Simulation summary

Mo3STe7W [Cm], neutral vacant tellurium site (Va_Te) (site 3 of 7), supercell size: 24 atoms, reference: pure elements
functional: GAM
remark: doubtful: it includes the strain energy of another functional's geometry
formation energy: 2.2 eV

Ta-W-Ru compound Ta4WRu3 [I4/mmm], neutral vacant tantalum site (Va_Ta), supercell size: 32 atoms, reference: pure elements
functional: r²SCAN+D3(BJ)+SOC
remark: doubtful: it includes the strain energy of another functional's geometry
formation energy: 2.3 eV